Simulation summary

At the BEEF-vdW level, In2Al4PSb5 (space group P3m1) shows a calculated energy band gap of 0.00 eV.